Calculated properties

* ZrSSe in P3m1: PBE+D3(BJ) mean electron effective mass 0.51 m_e
* Si3Ge2Sn in Imm2: LDA (remark: doubtful: the gap is so narrow that the bands may be inverted) mean electron effective mass 0.25 m_e
* Ca6As3BrCl2 in P31m: MS2 mean electron effective mass 0.34 m_e
* Cs3BiSbBr9 in P3m1: PBEsol mean electron effective mass 0.36 m_e